orthorhombic Sn$_{3}$O$_{2}$F$_{2}$ (Pnma) was studied in r2SCAN+rVV10, where its mean Bader charge (Sn) equals 1.43 e, its mean Bader charge (O) equals -1.33 e and its mean Bader charge (F) equals -0.82 e. Within r²SCAN, Y3RuRh (P21/c) is found to have a mean Bader charge (Y) of 1.44 e, a mean Bader charge (Ru) of -2.15 e and a mean Bader charge (Rh) of -2.16 e. Within r²SCAN, Fe2PtGa (P4/mmm) is found to have a mean Bader charge (Fe) of 0.43 e, a mean Bader charge (Pt) of -1.26 e and a mean Bader charge (Ga) of 0.40 e. LiLaNpO5 (C2/c) was studied in r2SCAN+U, where its mean Bader charge (Li) equals 0.90 e, its mean Bader charge (La) equals 2.21 e, its mean Bader charge (Np) equals 2.81 e and its mean Bader charge (O) equals -1.18 e. rhombohedral cobalt(III) selenide (Co$_{2}$Se$_{3}$) (R-3c) was studied in r²SCAN, where its mean Bader charge (Co) equals 0.58 e and its mean Bader charge (Se) equals -0.38 e. Within r2SCAN+U+rVV10, triclinic Rb$_{2}$FeBr$_{4}$ (P-1) is found to have a mean Bader charge (Rb) of 0.86 e, a mean Bader charge (Fe) of 1.17 e and a mean Bader charge (Br) of -0.72 e. Within r²SCAN, Sr3Ni2In3 (Cmcm) is found to have a mean Bader charge (Sr) of 1.30 e, a mean Bader charge (Ni) of -0.89 e and a mean Bader charge (In) of -0.71 e. Within r²SCAN, trigonal Cs$_{3}$GdV$_{2}$O$_{8}$ (P-3m1) is found to have a mean Bader charge (Cs) of 0.87 e, a mean Bader charge (Gd) of 2.23 e, a mean Bader charge (V) of 2.23 e and a mean Bader charge (O) of -1.16 e. Within r²SCAN, Hf3Ge2 (P4/mbm) is found to have a mean Bader charge (Hf) of 1.13 e and a mean Bader charge (Ge) of -1.69 e. cubic TlCrBr$_{3}$ (Pm-3m) was studied in r2SCAN+U+rVV10, where its mean Bader charge (Tl) equals 0.76 e, its mean Bader charge (Cr) equals 1.26 e and its mean Bader charge (Br) equals -0.67 e. Within r²SCAN, tetragonal Nb$_{5}$P$_{4}$ (I4/m) is found to have a mean Bader charge (Nb) of 1.01 e and a mean Bader charge (P) of -1.27 e. Within r²SCAN, tetragonal Ca$_{2}$PtSi$_{2}$ (P4/mbm) is found to have a mean Bader charge (Ca) of 1.32 e, a mean Bader charge (Pt) of -1.51 e and a mean Bader charge (Si) of -0.56 e. Within r²SCAN, orthorhombic Pd$_{3}$In$_{2}$As (Cmcm) is found to have a mean Bader charge (Pd) of -0.43 e, a mean Bader charge (In) of 0.65 e and a mean Bader charge (As) of -0.01 e. tetragonal CaSc$_{2}$In$_{2}$ (P4/mbm) was studied in r²SCAN, where its mean Bader charge (Ca) equals 1.25 e, its mean Bader charge (Sc) equals 1.23 e and its mean Bader charge (In) equals -1.86 e. orthorhombic Sr$_{2}$Zn$_{3}$Ga$_{5}$ (Ibam) was studied in r²SCAN, where its mean Bader charge (Sr) equals 1.36 e, its mean Bader charge (Zn) equals -0.28 e and its mean Bader charge (Ga) equals -0.38 e. Within r2SCAN+U, triclinic Cr$_{8}$O$_{21}$ (P-1) is found to have a mean Bader charge (Cr) of 2.16 e and a mean Bader charge (O) of -0.82 e.